First-principles data

Ir5MnV2 in Amm2, #38 / r²SCAN (remark: doubtful) / density of states within about 0.2 eV of the Fermi level: 0.598 states/eV per atom / spin polarisation near the Fermi level: -17.48 % / largest spin moment on one atom: 3.293 μB
BrClFGeH3 in Pnma, #62 / PET-MAD-S 1.6+D3(BJ) (machine-learned potential) / lowest optical phonon at the zone centre (negative if imaginary): 26.32 cm⁻¹
FeCo3Pt4Ni6 in Pm / r2SCAN+rVV10 / density of states within about 0.4 eV of the Fermi level: 0.929 states/eV per atom / spin polarisation near the Fermi level: -67.15 % / largest spin moment on one atom: 3.191 μB
CuInF4 in P-43m, at 4 GPa / AM05 / calculated band gap: 0.00 eV
B3Ga4N7 in R3m, #160 / HSEsol (remark: doubtful) / mean electron effective mass: 0.48 electron masses
ZrScZn4 in P63mc, on the lattice of ScAgZn4 / r²SCAN / elastic constant C33: 182.5 GPa / elastic constant C44: 68.59 GPa / Poisson's ratio (Hill average): 0.274 / longitudinal speed of sound in a polycrystal: 5.494 km/s / transverse speed of sound in a polycrystal: 3.066 km/s / elastic Debye temperature: 405.4 K
HgPb5Se6 in C2/m, #12 / SCAN0 / calculated band gap: 1.38 eV
Au2Sn2Y in P4/nmm, #129 / PET-OMat-S (machine-learned potential) / volume: 24.2 Å³ per atom
Zr4CrFe3 in P4/mmm, on the lattice of Ti4CrFe3 / GGA-PBEsol / mean distance to the nearest neighbour: 2.540 Å / mean distance from the Zr site to its 8 nearest neighbours: 2.546 Å
Nb5Pb in Cmmm, #65, shear strain of +3.6% between the [001] and [100] directions / PET-MAD-S 1.6 (machine-learned potential) / energy relative to the unstrained cell: 3.878 meV/atom / shear stress: 1.894 GPa
CrMnW2 in Fm-3m, #225 / r²SCAN / bulk modulus: 305 GPa
Mg4Pt3Zn in P4/mmm, #123 / GGA-PBEsol / volume: 15.6 Å³ per atom
zinc selenide (ZnSe) in P63/mmc, #194 / LDA (remark: doubtful: it includes the strain energy of another functional's geometry) / energy relative to the P63mc (form 1) structure: 278.1 meV/atom
Sn2SeTe in Cm, -0.5% uniaxial strain along [100] / r2SCAN+rVV10 / hole mass (harmonic mean over directions): 0.159 m_e / energy relative to the unstrained cell: 0.134 meV/atom / uniaxial stress, positive in tension: -0.264 GPa
B2Fe2Hf in I4/mmm, #139, biaxially strained by +0.75% in the (001) plane / MACE-MPA-0 (machine-learned potential) / volume: 10.5 Å³ per atom
GaInS3 in P61, #169, -4.5% axial strain in the [0001] direction / GGA-PBEsol / hole mass (harmonic mean over directions): 1.321 m_e / energy relative to the unstrained cell: 8.155 meV/atom / uniaxial stress, positive in tension: -2.415 GPa